DFT results

With r2SCAN+rVV10, we obtain for triclinic VK2Se2S (P-1) a magnitude of C_Q(S) of 3.44 MHz and a highest S NQR frequency of 1.74 MHz. Calculations on rhombohedral Mo3TaZr2 (R-3m) with r²SCAN yield a magnitude of C_Q(Ta) of 445 MHz, a highest Ta NQR frequency of 95.4 MHz, a V_zz at the Mo nucleus of 1.85 ×10²¹ V/m², an asymmetry parameter η of the Mo EFG tensor of 0.25, a magnitude of C_Q(Mo) of 0.985 MHz and a highest Mo NQR frequency of 0.292 MHz. Calculations on tetragonal CsCl2F (P4/mmm) with r2SCAN+rVV10 yield a magnitude of C_Q(Cl) of 100 MHz, a highest Cl NQR frequency of 50.0 MHz, a V_zz at the F nucleus of 8.66 ×10²¹ V/m² and an asymmetry parameter η of the F EFG tensor of 0.00. With r²SCAN, we obtain for triclinic KGdS2O8 (P-1) a magnitude of C_Q(Gd) of 172 MHz and a highest Gd NQR frequency of 87.8 MHz. With r²SCAN, we obtain for tetragonal Ga2In2Ba (I4/mmm) a magnitude of C_Q(In) of 186 MHz, a highest In NQR frequency of 31.0 MHz, a V_zz at the Ga nucleus of -1.28 ×10²¹ V/m², an asymmetry parameter η of the Ga EFG tensor of 0.00, a magnitude of C_Q(Ga) of 5.29 MHz and a highest Ga NQR frequency of 2.64 MHz. With r²SCAN, we obtain for tetragonal AlReSi (P4/nmm) a magnitude of C_Q(Al) of 4.17 MHz, a highest Al NQR frequency of 1.25 MHz, a V_zz at the Si nucleus of -1.98 ×10²¹ V/m² and an asymmetry parameter η of the Si EFG tensor of 0.00. Calculations on rhombohedral Ca2NaRbI6 (R3) with r2SCAN+rVV10 yield a magnitude of C_Q(Na) of 0.272 MHz and a highest Na NQR frequency of 0.136 MHz. With r2SCAN+rVV10, we obtain for monoclinic C7H5MnNO5 (P2_1/c) a magnitude of C_Q(Mn) of 16.7 MHz and a highest Mn NQR frequency of 4.87 MHz.